When a surface N atom (bonded to H and Si, and to Hf of the adsorbate; accepting an H bond from N; 0.1 Å above the adsorbate-free surface's top heavy atom) beside the adsorbed product of the step N-Hf(NMe2)3* + N2H4 → N-Hf(NMe2)2(NHNH2)* + HNMe2 (earlier: Hf(NMe2)4 binds at N-H and loses NMe2 as HNMe2) on NH₂- and NH-covered beta-phase Si₃N₄(0001) (6.0 and 6.0 per nm², respectively) (adsorption density 0.67 nm⁻²) is calculated with r2SCAN on r2SCAN+rVV10 geometries (remark: the product may have lower forms), the ground-state Bader charge of N is -1.80 e and the q_Bader(N) with the core hole (hole charge included) is -1.48 e.
When an N atom (in C12H31MoN4; bonded to 2 C and Mo; N-C 1.45 Å, N-Mo 1.97 Å) of the adsorbed product of the step O-H* + Mo(NtBu)2(NMe2)2 → O-Mo(NtBu)(NHtBu)(NMe2)2* on α-cristobalite SiO₂(101) surface with 4.9 single silanol groups per nm² (adsorption density 0.61 nm⁻²) is calculated with r2SCAN on r2SCAN+rVV10 geometries (remark: the product may have lower forms), the ground-state Bader charge of N is -1.21 e, the q_Bader(N) with the core hole (hole charge included) is -1.17 e and the screening electrons gained by the adsorbate with the core hole (Bader count, which overstates charge transfer) is 0.10.
We ran r2SCAN on the Cᵢ defect in wurtzite AlN (charge state -2) and found that its Bader charge of one N atom 1.5 Å from the defect center is -1.91 e, its Bader charge of one Al atom 1.8 Å from the defect center is 2.35 e, its average Bader charge of 2 Al atoms 1.9 Å from the defect center is 2.41 e, its Bader charge of one Al atom 2.0 Å from the defect center is 2.41 e, its Bader charge of one N atom 2.6 Å from the defect center is -2.38 e and its average Bader charge of 2 N atoms 2.8 Å from the defect center is -2.40 e.
We ran r2SCAN on the Fᵢ–Mg_Ga complex in wurtzite GaN (charge -2, atom: N with 3 Ga at 1.87 to 1.94 Å and 1 Mg at 2.11 Å, 2.1 Å from the defect) and found that its ground-state Bader charge of N is -1.71 e and its Δq_Bader(N) relative to the pristine bulk is -0.10 e.
When an N atom (bonded to 2 C and Si) of intact adsorbed trimethyl(pyrrolidino)silane on Ru(0001)-(2×2) with 0.25 ML of O in hcp sites (adsorption density 0.99 nm⁻²) is calculated with r2SCAN on r2SCAN+rVV10 geometries, the ground-state Bader charge of N is -1.51 e, the q_Bader(N) with the core hole (hole charge included) is -1.34 e and the screening electrons gained by the adsorbate with the core hole (Bader count, which overstates charge transfer) is 0.41.